Task: estimate the optB88-vdW//rev-vdW-DF2 result for the reaction Ru(MeCp)2* → Ru(cyclo[C(CH2)CHCHCHCH])(MeCp)* + H* on Ru(0001) precovered with 7.5 CO per nm² (supercell area of 1.59 nm²) (remark: the same calculation in rev-vdW-DF2 missed its lab check on clean surfaces' barriers).
Answer: activation barrier from the adsorbed reactant 0.45 eV and energy of the transition state less that on the clean surface, both relative to the gas -0.38 eV